Simulation summary

orthorhombic CsLi2Cl2F (Cmcm); r2SCAN+rVV10; average QTAIM atomic volume of Cs: 38.4 Å^3; average QTAIM atomic volume of Li: 3.3 Å^3; average QTAIM atomic volume of Cl: 37.1 Å^3; average QTAIM atomic volume of F: 20.2 Å^3
Tl2Zn(SO4)2·6H2O (P21/c); r2SCAN meta-GGA; average QTAIM atomic volume of Tl: 30.9 Å^3; average QTAIM atomic volume of Zn: 8.8 Å^3; average QTAIM atomic volume of H: 1.7 Å^3; average QTAIM atomic volume of S: 3.6 Å^3; average QTAIM atomic volume of O: 16.9 Å^3
hexagonal Ca3CoGa3Ge2 (P-62m); r2SCAN meta-GGA; average QTAIM atomic volume of Ca: 13.5 Å^3; average QTAIM atomic volume of Co: 19.0 Å^3; average QTAIM atomic volume of Ga: 20.8 Å^3; average QTAIM atomic volume of Ge: 28.5 Å^3
rhombohedral Y3O (R-3c); r2SCAN meta-GGA; average QTAIM atomic volume of Y: 26.5 Å^3; average QTAIM atomic volume of O: 13.8 Å^3
hexagonal YIrZn (P-62m); r2SCAN meta-GGA; average QTAIM atomic volume of Y: 14.6 Å^3; average QTAIM atomic volume of Ir: 26.8 Å^3; average QTAIM atomic volume of Zn: 15.2 Å^3
Sc2Fe3Ru (R-3m); r2SCAN meta-GGA; average QTAIM atomic volume of Sc: 11.1 Å^3; average QTAIM atomic volume of Fe: 15.6 Å^3; average QTAIM atomic volume of Ru: 21.9 Å^3
monoclinic Ti3C2 (C2/m); r2SCAN meta-GGA; average QTAIM atomic volume of Ti: 11.1 Å^3; average QTAIM atomic volume of C: 13.6 Å^3
monoclinic TiPd3Pt6 (P2_1/m); r2SCAN meta-GGA; average QTAIM atomic volume of Ti: 8.5 Å^3; average QTAIM atomic volume of Pd: 14.3 Å^3; average QTAIM atomic volume of Pt: 16.7 Å^3
orthorhombic Y2RuRhGa (Imm2); r2SCAN meta-GGA; average QTAIM atomic volume of Y: 15.7 Å^3; average QTAIM atomic volume of Ru: 25.4 Å^3; average QTAIM atomic volume of Rh: 24.9 Å^3; average QTAIM atomic volume of Ga: 18.0 Å^3
rhombohedral Li8LuO6 (R-3); r2SCAN meta-GGA; average QTAIM atomic volume of Li: 2.9 Å^3; average QTAIM atomic volume of Lu: 11.2 Å^3; average QTAIM atomic volume of O: 17.0 Å^3
orthorhombic BaBi(BF4)F6 (Pnma); r2SCAN meta-GGA; average QTAIM atomic volume of Ba: 23.4 Å^3; average QTAIM atomic volume of Bi: 11.7 Å^3; average QTAIM atomic volume of B: 1.0 Å^3; average QTAIM atomic volume of F: 16.6 Å^3
AuBiSb2 (C2/m); r2SCAN+rVV10; average QTAIM atomic volume of Au: 25.8 Å^3; average QTAIM atomic volume of Bi: 27.6 Å^3; average QTAIM atomic volume of Sb: 27.0 Å^3